First-principles data

(001) Ba₂VS₄ surface [I4/mmm], 15.6-Å-thick slab
functional: DFT-r2SCAN
magnetization M: 0.1 μB/atom